tetragonal CaCuTeF (No. 129), +1.5% biaxial strain in the (001) plane
functional: r2SCANh
calculated direct gap E<sub>g</sub>,dir: 2.803 eV
ΔE vs. the undeformed cell: 2.551 meV/atom
half-trace of the in-plane stress tensor (compression negative): 1.413 GPa

LiLuAg2P2 (P-3m1)
functional: r²SCAN
formation enthalpy: -0.68 eV per atom

rhombohedral CsScS<sub>2</sub> (No. 166)
functional: GGA-PBEsol
remark: without LO-TO splitting
maximum zone-center phonon frequency (no LO-TO splitting): 318 1/cm

CuAg3O2 (C2/m)
functional: PET-OMat-S (machine-learned potential)
remark: doubtful: the cell and its end members may not have kept one structure
mixing enthalpy with respect to Cmcm Cu<sub>2</sub>O and Cmcm Ag<sub>2</sub>O: -39.06 meV/atom

rhombohedral Rb<sub>4</sub>SSe (No. 166)
functional: HSE06
calculated direct gap E<sub>g</sub>,dir: 3.026 eV

S (Cmcm), at 8 GPa
functional: vdW-DF3-opt1
remark: without LO-TO splitting
maximum zone-center phonon frequency (no LO-TO splitting): 725 1/cm
expt.: S (orthorhombic (rhombic), Fddd) at ambient pressure: highest zone-centre phonon 477 cm⁻¹ (100 K, Raman-active Ag internal mode, Raman scattering)

Ru2AlSi (Fm-3m), -0.5% uniaxial strain along [110]
functional: HSE06
lowest ω<sub>opt</sub>(Γ) (< 0 if imaginary): 218.6 1/cm

tetragonal Zr<sub>3</sub>Pt<sub>4</sub>P<sub>4</sub> (No. 121)
functional: r²SCAN
calculated direct gap E<sub>g</sub>,dir: 0.847 eV

rhombohedral CdZn<sub>4</sub>Se<sub>2</sub>Te<sub>3</sub> (No. 160)
functional: r2SCAN+D3(BJ)
formation enthalpy: -0.62 eV per atom

zinc-blende MgSe (No. 216), -1.5% biaxial strain in the (001) plane
functional: LDA
ΔE vs. the undeformed cell: 1.632 meV/atom
half-trace of the in-plane stress tensor (compression negative): -0.683 GPa

rhombohedral SrClBr (No. 166), -0.5% biaxial strain in the (11-20) plane
functional: LDA
volume per atom: 28.6 Å^3/atom

tetragonal Sr<sub>2</sub>Mn<sub>2</sub>OTe<sub>2</sub>F<sub>2</sub> (No. 139), -0.5% uniaxial strain along [110]
functional: r2SCAN+rVV10
largest local magnetic moment (spin contribution): 4.124 μB
ΔE vs. the undeformed cell: 0.151 meV/atom
applied uniaxial stress (σ > 0 for tension): -0.497 GPa

monoclinic MgH<sub>4</sub>O<sub>2</sub>Br<sub>2</sub> (No. 12)
functional: LDA
direction-averaged optical dielectric constant: 2.682
directionally averaged long-wavelength refractive index: 1.638

tetragonal CdSnZn<sub>2</sub>Te<sub>4</sub> (No. 82)
functional: PET-OMat-S (machine-learned potential)
volume per atom: 35.1 Å^3/atom

MoPt2Au (P4/mmm), on the lattice of MoPt2Cu
functional: r²SCAN
remark: without LO-TO splitting
maximum zone-center phonon frequency (no LO-TO splitting): 275 1/cm

tetragonal BeMgSn<sub>2</sub>As<sub>4</sub> (No. 82)
functional: r²SCAN
formation enthalpy: -0.32 eV per atom

monoclinic Pb<sub>6</sub>S<sub>2</sub>Se<sub>3</sub>Te (No. 10)
functional: GGA-PBEsol
lowest ω<sub>opt</sub>(Γ) (< 0 if imaginary): 32.90 1/cm
average lattice thermal conductivity at 300 K: 1.217 W/(m·K)
average lattice thermal conductivity of the isotopically pure crystal at 300 K: 1.219 W/(m·K)

rhombohedral Hf<sub>3</sub>Al<sub>2</sub>B<sub>4</sub> (No. 155), +1.6% uniaxial strain along [1-100], other dimensions held
functional: GGA-PBEsol
average DOS within approximately ±0.2 eV of the Fermi level: 0.128 states/eV per atom
ΔE vs. the undeformed cell: 3.372 meV/atom
applied uniaxial stress (σ > 0 for tension): 5.410 GPa

tetragonal YSbV<sub>2</sub>O<sub>8</sub> (No. 119)
functional: LDA
remark: without LO-TO splitting
maximum zone-center phonon frequency (no LO-TO splitting): 905 1/cm

monoclinic ScInAl<sub>2</sub>N<sub>4</sub> (No. 10)
functional: GGA-PBEsol
remark: without LO-TO splitting
maximum zone-center phonon frequency (no LO-TO splitting): 658 1/cm

monoclinic Ba<sub>3</sub>SrAg<sub>4</sub>Se<sub>6</sub> (No. 8), -1.5% biaxial strain in the (100) plane, other dimensions held
functional: B3PW91
calculated VBM–CBM gap: 2.36 eV

monoclinic BiPTe<sub>2</sub>I<sub>2</sub> (No. 6)
functional: LDA
volume per atom: 33.0 Å^3/atom

Hg4SSeTe2 (R3m), on the lattice of Cd4SSeTe2
functional: GGA-PBEsol
lowest ω<sub>opt</sub>(Γ) (< 0 if imaginary): 15.18 1/cm

cubic LiZrPtIn (No. 216)
functional: HSE06
calculated VBM–CBM gap: 1.45 eV